{"compound": "AgMn2GaTe4", "space_group": "I-42m", "method": "HSE06", "formation energy from the elements [eV atom⁻¹]": -0.6}
{"compound": "trigonal ZrSnSSe3", "space_group": "P3m1", "system": "at 1.5 GPa", "method": "r²SCAN+rVV10", "remark": "without LO-TO splitting", "highest optical phonon frequency at Γ [cm-1]": 315}
{"compound": "orthorhombic Al3GaN2P2", "space_group": "Cmm2", "method": "HSE06", "transverse wave speed cT in a polycrystalline solid [km/s]": 4.705, "Debye temperature from elastic wave velocities [K]": 632.2}
{"compound": "CsK2TlCl4", "space_group": "P2/m", "method": "r²SCAN", "minimum first-shell distance around Tl [Å]": 3.291, "longest Tl–neighbour distance in the first coordination sphere [Å]": 3.293}